Simulation summary

orthorhombic LaCuO3 (Pbcm) was studied in r2SCAN meta-GGA, where its electron density-of-states effective mass equals 5.4 m_e, its electron effective density of states (Nc) at room temperature equals 3.1e+20 per cm³, its energy offset of the second conduction band from the first equals 0.00 eV, its effective mass of holes equals 3.8 m_e, its effective hole mass for density of states calculations equals 4.8 m_e and its NV (300 K) equals 2.6e+20 per cm³.

Within r²SCAN+rVV10, monoclinic C10H16Ga2 (P21/c) is found to have an electron density-of-states effective mass of 2.0 m_e, an electron effective density of states (Nc) at room temperature of 6.8e+19 per cm³, an energy offset of the second conduction band from the first of 0.00 eV, an effective mass of holes of 4.2 m_e, an effective hole mass for density of states calculations of 7.9 m_e and a NV (300 K) of 5.6e+20 per cm³.

Within r²SCAN+U, trigonal KMgUBr6 (P-31c) is found to have an electron density-of-states effective mass of 6.8 m_e, an electron effective density of states (Nc) at room temperature of 4.5e+20 per cm³, an energy separation to the next conduction band of the same spin of 0.00 eV, an energy offset to the CBM of the other spin channel of 0.29 eV, an effective hole mass for density of states calculations of 35 m_e and a NV (300 K) of 5.2e+21 per cm³.

Ba2LaPuO6 (P21/c) was studied in r2SCAN meta-GGA, where its electron density-of-states effective mass equals 33 m_e, its electron effective density of states (Nc) at room temperature equals 4.7e+21 per cm³, its energy separation to the next conduction band of the same spin equals 0.00 eV, its effective mass of holes equals 9.9 m_e, its effective hole mass for density of states calculations equals 8.5 m_e and its NV (300 K) equals 6.2e+20 per cm³.

Within r2SCAN meta-GGA, ZrTiRh2Sb2 (Pm) is found to have an electron density-of-states effective mass of 0.76 m_e, an electron effective density of states (Nc) at room temperature of 1.7e+19 per cm³, an energy offset of the second conduction band from the first of 0.06 eV, an effective mass of holes of 0.76 m_e, an effective hole mass for density of states calculations of 2.3 m_e and a NV (300 K) of 8.9e+19 per cm³.

Within r²SCAN+U, cubic Ra2GdUO6 (Fm-3m) is found to have an electron density-of-states effective mass of 14 m_e, an electron effective density of states (Nc) at room temperature of 1.3e+21 per cm³, an energy separation to the next conduction band of the same spin of 0.00 eV, an effective hole mass for density of states calculations of 31 m_e, a NV (300 K) of 4.3e+21 per cm³ and an E(VB) − E(VB−1) in the spin channel of the valence-band maximum of 1.24 eV.

Mg2MnNb2O8 (C2/c) was studied in r²SCAN+U, where its electron density-of-states effective mass equals 9.5 m_e, its electron effective density of states (Nc) at room temperature equals 7.3e+20 per cm³, its energy separation to the next conduction band of the same spin equals 0.01 eV, its effective mass of holes equals 18 m_e, its effective hole mass for density of states calculations equals 11 m_e and its NV (300 K) equals 9.3e+20 per cm³.

monoclinic Li3RaAs2 (C2/m) was studied in r2SCAN meta-GGA, where its electron density-of-states effective mass equals 1.7 m_e, its electron effective density of states (Nc) at room temperature equals 5.4e+19 per cm³, its energy offset of the second conduction band from the first equals 1.39 eV, its effective mass of holes equals 0.73 m_e, its effective hole mass for density of states calculations equals 1.6 m_e and its NV (300 K) equals 5e+19 per cm³.